crystal & space group & functional & compression modulus [GPa] \\
\hline
Dy-Mg-Co compound Dy4MgCo & F-43m, No. 216 & r2SCAN & 54 \\
sulfur dioxide & Aea2, No. 41 & r2SCAN+D4 & 10 \\
sodium manganese oxide Na2Mn3O7 & P-1, No. 2 & r2SCAN & 84 \\
C3Hf4O & Cmmm, No. 65 & r2SCAN & 242 \\
Ca2CdAs2 & Cm & r2SCAN+rVV10 & 52 \\
kotoite-type magnesium orthoborate & - & r2SCAN+rVV10 & 139 \\
B19 CdMg & - & r2SCAN & 51 \\
zirconium chromium silicide Zr4Cr4Si7 & I4/mmm, No. 139 & r2SCAN & 135 \\
Sr-Ni compound Sr6Ni & Pnma, No. 62 & r2SCAN & 13 \\
H2NaO2Rb & I4/mcm, No. 140 & r2SCAN+rVV10 & 32 \\
Gd2PtGe2 & C2/m & r2SCAN & 101 \\
Gd-Ni-Sn compound Gd3Ni8Sn4 & P63mc, No. 186 & r2SCAN & 119 \\